Computed values

* amorphous HfO<sub>2</sub> surface with an OH density of 6.7 nm⁻², tetraisopropoxohafnium adsorbed on a full inhibitor layer of bis(dimethylamino)dimethylsilane (bound by SiMe2(NMe2)2 + H* → SiC4H12N* + C2H7N; 1.7 per nm²), surface cell area 1.19 nm²: transition-state theory on ωB97M-V//r2SCAN+rVV10 (remark: not checked against measurements; crowded by its periodic images; one patch of a glass that a learned potential made; with estimated vibrations) Arrhenius E<sub>a</sub> for molecular desorption at 250 °C 1.03 eV, log10[k<sub>des</sub>,mol (s⁻¹)] at 150 °C 7.6, log10[k<sub>des</sub>,mol (s⁻¹)] at 250 °C 10.0, log10[k<sub>des</sub>,mol (s⁻¹)] at 350 °C 11.5